crystal; symmetry; functional; max. atomic moment [μ_B]; magnetic polarization J [T]; ferromagnetic stabilization energy relative to the lowest competing magnetic order [meV per magnetic atom]
Mg24Ni7VO32; Pm-3m, No. 221; r²SCAN+U; 2.25; 0.10; -104